crystal & symmetry & functional & mean atomic volume [Å³/atom] \\
\hline
ZnCdSe2 & #156 & PBE+D3(BJ) & 26 \\